With DD-PBE0 on HSE06 geometries, we obtain for the C_O–Si_Hf pair in ferroelectric orthorhombic hafnium(IV) oxide (charge -1, spin 1/2, on the O site with 4 Hf at a mean 2.18 Å, about C1 symmetry, nucleus: Si with 3 O at 1.68 to 1.74 Å and 1 C at 1.86 Å, part of the defect, 1.86 Å from the atom with the most spin) (remark: this charge is never the stable one; the electron may be partly the host's own) a net spin on the atom (in its Voronoi cell) of 0.002 electrons.